When the reaction Hf* + 4 F* + HNMe2(g) → Hf vacancy + HfF3(NMe2)(g) + HF(g) at a top Hf atom (originally bonded to already come out onto the surface, 6.3 Å from its site, and has 6 F) on HfO2(-111) (monoclinic, fluorinated surface, 18.3 F/nm²) (restructured surface, 1.31 nm² supercell) is calculated with rev-vdW-DF2//r2SCAN+rVV10 (remark: r2SCAN+rVV10 missed its lab check on which materials etch; the surface has many rebuilt forms, and lower ones may exist; the surface is metastable, as it has a lower form), the overall reaction energy, normalized per atom removed is 3.30 eV.